Simulation summary

When Ga3AlPSb3 (Amm2, No. 38) is calculated with GGA-PBEsol (remark: without LO-TO splitting), the highest-frequency Γ mode without LO–TO splitting is 347 cm⁻¹.